First-principles data

FeSb4 (iron antimonide) (C2221)
functional: DSH
calculated ε(lowest unoccupied) − ε(highest occupied): 0.177 eV